CsCNSe (#62) / hybrid DFT (HSE06) / formation energy from the elements: -0.4 eV atom⁻¹
Y2SbTe (#123), Sb-site Ge, 1 out of 8 / DFT (PBEsol) / density of states N(E) averaged over approximately EF ± 0.4 eV: 0.340 states/eV per atom
In2BiS (Fddd) / BEEF-vdW / density of states N(E) averaged over approximately EF ± 0.4 eV: 0.322 states/eV per atom
RhCo2Ir6 (#71) / MACE-MPA-0 (machine-learned potential) / incompressibility: 344 GPa
Cu3Ge (P63/mmc), Li substituting for Cu, 1 in 18 / AM05 / density of states N(E) averaged over approximately EF ± 0.4 eV: 0.265 states/eV per atom
La2PtAs2 (#194), (10-10) face, film thickness 7.5 Å / DFT (r2SCAN) / work function Φ: 3.1 eV
AuGa, slab cut parallel to the (10-10) plane, approx. thickness 10 Å, Si instead of the outermost Ga / DFT (r2SCAN) (remark: doubtful) / density of states N(E) averaged over approximately EF ± 0.2 eV: 0.326 states/eV per atom
VMo3N4 (P-6m2) / PET-OMAD-S (machine-learned potential) / cell volume per atom: 10 Å³/atom